First-principles data

At the HSE06+D3(BJ) level, C₂H₄N₄ (space group Cc, no. 9) shows a computed energy gap of 6.52 eV.